Simulation summary

When Ti$_{4}$In$_{2}$CO (P-3m1, no. 164) is calculated with MACE-MPA-0 (machine-learned potential), the B$_{0}$ is 137 GPa.